At the HSE06 level, RhScPr$_{2}$O$_{6}$ (space group Pmc2$_{1}$) (remark: 4f levels left out) shows a calculated energy gap of 2.3 eV. According to HSE06, ZrP$_{2}$O$_{6}$F$_{2}$ (space group P$\bar{3}$m1) has a calculated energy gap of 6.0 eV.